Computed values

Si, platinum–oxygen defect pair (Pt$_{Si}$–O$_{i}$), charge +1, spin 1/2, about Cs symmetry, nucleus: Si with 4 Si at 2.35 to 2.37 Å, 6.03 Å from the atom with the most spin, mean of 2 alike
functional: HSE06
remark: probably depends on the cell's size
Voronoi spin population of the atom: 0.019 electrons
site-projected net spin of s character (PAW sphere): 0.001 electrons
atomic p spin population ρ$_p$ (PAW sphere): 0.008 electrons
N$_d$↑ − N$_d$↓ in the atom's PAW sphere: 0.001 electrons

3C-SiC, hydrogen interstitial (H$_{i}$), 3C polytype, charge 0, spin 1/2, about Cs symmetry, nucleus: C with 4 Si at 1.88 to 1.89 Å, 3.56 Å from the atom with the most spin, mean of 3 alike
functional: r2SCAN on HSE06 geometries
remark: this charge is never the stable one; the cell is far too small for this state
Voronoi spin population of the atom: 0.004 electrons

monoclinic HfO$_2$ in No. 14, lanthanum–vacancy defect pair (La$_{Hf}$–V$_{O}$), charge +2, spin 1/2, on the O site with 3 Hf at a mean 2.08 Å, about C1 symmetry, nucleus: Hf with 7 O at 2.06 to 2.18 Å, 4.34 Å from the atom with the most spin
functional: PBEsol on HSE06 geometries
Voronoi spin population of the atom: 0.000 electrons

alpha-quartz SiO$_2$, scandium at the silicon position (Sc$_{Si}$), charge 0, spin 1/2, about C1 symmetry, nucleus: Si with 4 O at 1.60 to 1.63 Å, 3.47 Å from the atom with the most spin
functional: r2SCAN on HSE06 geometries
remark: HSE06, which gave the structure, may spread the hole too far
Voronoi spin population of the atom: -0.001 electrons

β-Si3N4 in P63/m, interstitial N, charge 0, spin 1/2, about Cs symmetry, nucleus: Si with 5 N at 1.74 to 1.83 Å, 1.83 Å from the atom with the most spin
functional: HSE06
Voronoi spin population of the atom: -0.001 electrons
site-projected net spin of s character (PAW sphere): -0.001 electrons
atomic p spin population ρ$_p$ (PAW sphere): -0.004 electrons
N$_d$↑ − N$_d$↓ in the atom's PAW sphere: -0.002 electrons